Simulation summary

* diffusion of the interstitial F along the coincidence interface of tetragonal MoSi2(110) with Ta-terminated WC-type TaN(0001), matched at 4:9 surface cells, rotated by 0.1°, TaN strained by 2.8% and 2.5%: RPBE (remark: the same calculation in r2SCAN missed its lab check; an idealized interface) migration energy along [-111] 2.14 eV, migration activation energy in-plane, at right angles to [-111] 2.14 eV, minimum migration barrier over directions, relative to the bulk value 1.85 eV, migration barrier in the easiest direction minus the bulk's, plus the segregation energy -1.80 eV
* diffusion of the pair of substitutional Co and a vacancy on Cu sites in bulk θ-CuAl2: DFT (PBEsol) (remark: not checked against measurements) activation energy for migration 2.20 eV
* c-boron nitride, migration of the Mg_{B}–V_{B} pair, path: the lowest for long-range travel, charge -4: DFT (r2SCAN) (remark: the pair may not be bound; not checked against measurements) migration energy barrier 3.19 eV, migration volume ΔVm = ∂Em/∂P 0.7 Å^3, biaxial strain sensitivity of the activation energy for migration, (001) plane, tension positive, signed minimum over orientations -144 meV/%, biaxial strain sensitivity of the activation energy for migration, (001) plane, tension positive, signed maximum over orientations 159 meV/%, minimum strain derivative of the migration barrier over orientations, uniaxial stress along [110] (tensile strain positive) -131 meV/%, largest (most positive) strain coefficient of the migration energy among orientations, under uniaxial tension along [110] 92 meV/%
* cubic trimolybdenum silicide (Mo3Si) in No. 223, iridium diffusing interstitially: optB86b-vdW on r²SCAN geometries (remark: not checked against measurements) migration energy for three-dimensional diffusion 1.42 eV, transition-state solution energy of Ir, highest saddle, vs. elemental bulk Ir 6.93 eV
* hexagonal Ti2AlN in No. 194, indium diffusing interstitially: RPBE on r²SCAN geometries (remark: not checked against measurements) activation energy for migration within the (001) plane 0.92 eV, upper limit on the migration energy for diffusion in all three dimensions 11.50 eV, transition-state solution energy of In, highest saddle, vs. elemental bulk In 3.58 eV
* TiN in Fm-3m, Sc migration by the vacancy mechanism, on Ti's site, paired with a vacancy of Ti: optB86b-vdW on r²SCAN geometries (remark: not checked against measurements; activation energies built on it missed their lab check) migration energy for three-dimensional diffusion 3.88 eV, highest transition-state energy among the impurity hops, referenced to the ground-state impurity–vacancy complex 3.88 eV
* Ti2AlC in P63/mmc, W migration by the vacancy mechanism, starting from W on Al's site and a vacancy of Al, whose lowest pair has W moved to Ti's site: DFT (r2SCAN) (remark: not checked against measurements; activation energies built on it missed their lab check) activation energy for migration within the (001) plane 1.33 eV, highest transition-state energy among the impurity hops, referenced to the ground-state impurity–vacancy complex 1.33 eV
* diffusion of the interstitial H along the coincidence interface of C54 TiSi2(001) with bcc Ta(110), matched at 6:15 surface cells, rotated by 10.7°, Ta strained by 1.6% and 0.2%, with a the shortest axis and c the longest: DFT (PBEsol) (remark: the same calculation in r2SCAN missed its lab check; an idealized interface) migration energy along [110] 0.37 eV, migration activation energy in-plane, at right angles to [110] 0.37 eV, minimum migration barrier over directions, relative to the bulk value -0.07 eV, migration barrier in the easiest direction minus the bulk's, plus the segregation energy -0.96 eV
* diffusion of the Al self-interstitial along the coincidence interface of NiAl(110) with O-terminated α-quartz SiO2(0001), matched at 15:8 surface cells, rotated by 30°, SiO2 strained by 2.9% and 0.8%: DFT (r2SCAN) (remark: this method missed its lab check; an idealized interface) migration energy along [001] 1.60 eV, migration energy along [1-10] 2.06 eV
* cubic rhodium aluminide (RhAl) in No. 221, vacancy-assisted titanium migration, on Rh's site, paired with a vacancy of Rh: RPBE on r²SCAN geometries (remark: not checked against measurements; an upper bound; activation energies built on it missed their lab check) migration energy for three-dimensional diffusion 3.28 eV, highest transition-state energy among the impurity hops, referenced to the ground-state impurity–vacancy complex 2.21 eV
* hexagonal pentatitanium trisilicide (Ti5Si3) in No. 193, vacancy-assisted zirconium migration, on Ti's site, paired with a vacancy of Ti: RPBE on r²SCAN geometries (remark: not checked against measurements; a structure wasn't relaxed in its final electronic state; activation energies built on it missed their lab check) migration energy along [001] 2.75 eV, upper limit on the migration energy for diffusion in all three dimensions 3.48 eV, highest transition-state energy among the impurity hops, referenced to the ground-state impurity–vacancy complex 2.58 eV
* cubic zirconium nitride (ZrN) in No. 225, iridium diffusing interstitially: PBEsol on r²SCAN geometries (remark: not checked against measurements) migration energy for three-dimensional diffusion 0.88 eV, transition-state solution energy of Ir, highest saddle, vs. elemental bulk Ir 9.83 eV, ΔE (true interstitial − most stable form, on a host atom's site) 0.69 eV, migration barrier for purely interstitial diffusion, without occupying a host lattice site 0.19 eV
* cubic zirconium carbide (ZrC) in No. 225, vacancy-assisted cobalt migration, on C's site, paired with a vacancy of C: RPBE on r²SCAN geometries (remark: not checked against measurements; activation energies built on it missed their lab check) migration energy for three-dimensional diffusion 1.92 eV, highest transition-state energy among the impurity hops, referenced to the ground-state impurity–vacancy complex 0.44 eV
* hexagonal Ta2AlC in No. 194, vacancy-assisted zirconium migration, starting from Zr on Al's site and a vacancy of Al, whose lowest pair has Zr moved to Ta's site: DFT (r2SCAN) (remark: not checked against measurements; activation energies built on it missed their lab check) activation energy for migration within the (001) plane 1.41 eV, highest transition-state energy among the impurity hops, referenced to the ground-state impurity–vacancy complex 1.41 eV
* orthorhombic titanium disilicide (TiSi2) in No. 63, cobalt diffusing interstitially, axes a < c < b: optB86b-vdW on r²SCAN geometries (remark: not checked against measurements) migration energy along [100] 3.47 eV, upper bound on the migration barrier within the (010) plane 3.80 eV, upper limit on the migration energy for diffusion in all three dimensions 3.80 eV, transition-state solution energy of Co, highest saddle, vs. elemental bulk Co 3.12 eV
* hexagonal osmium (Os) in No. 194, vacancy-assisted calcium migration, on Os's site, paired with a vacancy of Os: DFT (r2SCAN) (remark: not checked against measurements) activation energy for migration within the (001) plane 3.05 eV, upper limit on the migration energy for diffusion in all three dimensions 3.20 eV, highest transition-state energy among the impurity hops, referenced to the ground-state impurity–vacancy complex 0.61 eV, Eb(solute–vacancy), with Eb > 0 for attraction 0.87 eV
* cubic hafnium carbide (HfC) in No. 225, palladium diffusing interstitially: RPBE on r²SCAN geometries (remark: not checked against measurements) migration energy for three-dimensional diffusion 2.10 eV, transition-state solution energy of Pd, highest saddle, vs. elemental bulk Pd 8.80 eV, ΔE (true interstitial − most stable form, on a host atom's site) 1.42 eV, migration barrier for purely interstitial diffusion, without occupying a host lattice site 0.68 eV
* hexagonal titanium silicon carbide (Ti3SiC2) in No. 194, gold diffusing interstitially: DFT (r2SCAN) (remark: not checked against measurements) activation energy for migration within the (001) plane 0.09 eV, upper limit on the migration energy for diffusion in all three dimensions 10.15 eV, transition-state solution energy of Au, highest saddle, vs. elemental bulk Au 1.42 eV
* diffusion of the interstitial N along the (103)[010] symmetric tilt grain boundary in C11b MoSi2: DFT (r2SCAN) (remark: not checked against measurements) migration energy along [010] 0.80 eV, migration energy along [-301] 1.92 eV, minimum migration barrier over directions, relative to the bulk value -0.16 eV, migration barrier in the easiest direction minus the bulk's, plus the segregation energy -1.52 eV
* tetragonal zirconium silicate (ZrSiO4) in No. 141, migration of the C_{O}–V_{O} pair, path: the lowest for long-range travel, charge -2: hybrid DFT (HSE06) (remark: not checked against measurements) migration energy barrier 4.09 eV, migration volume ΔVm = ∂Em/∂P -10.8 Å^3, slope of migration energy vs. tensile biaxial strain in the (001) plane 364 meV/%, strain coefficient of the migration energy under uniaxial tension along [100] 174 meV/%
* Mo3Al in Pm-3n, Sc migration by the vacancy mechanism, on Mo's site, paired with a vacancy of Mo: optB86b-vdW on r²SCAN geometries (remark: not checked against measurements; an upper bound; activation energies built on it missed their lab check) migration energy along [010] 3.77 eV, upper limit on the migration energy for diffusion in all three dimensions 3.90 eV, highest transition-state energy among the impurity hops, referenced to the ground-state impurity–vacancy complex 2.68 eV
* TiSi in Pnma, Pt migration by the interstitial mechanism, axes b < c < a: optB86b-vdW on r²SCAN geometries (remark: not checked against measurements) migration energy along [010] 1.66 eV, migration energy for three-dimensional diffusion 1.84 eV, transition-state solution energy of Pt, highest saddle, vs. elemental bulk Pt 4.56 eV, ΔE (true interstitial − most stable form, on a host atom's site) 0.07 eV, migration barrier for purely interstitial diffusion, without occupying a host lattice site 1.59 eV
* diffusion of the pair of substitutional Ta and a vacancy on Al sites in bulk Al3Sc: RPBE (remark: the same calculation in r2SCAN missed its lab check) activation energy for migration 1.52 eV
* diffusion of the pair of substitutional Mo and a vacancy on Si sites along the (011) twin boundary in MnP-type NiSi: DFT (r2SCAN) (remark: not checked against measurements; a path might leave an antisite behind) migration energy along [100] 1.65 eV, migration energy along [01-1] 1.61 eV, minimum migration barrier over directions, relative to the bulk value 0.29 eV, migration barrier in the easiest direction minus the bulk's, plus the segregation energy -0.34 eV